Calculated properties

Calculations on N-decorated O vacancy near the interface of amorphous SiO2 on amorphous InGaZnO4 (interface model 2) (within non-crystalline InGaZnO4, 1.3 Å from interface no. 2) with DFT-HSE06 (remark: one site in one model) yield a distance from the N atom to its nearest bonded neighbor, O, in the +4 charge state of 1.310 angstrom and a q_IAO(N), charge state +4 of 0.14 e.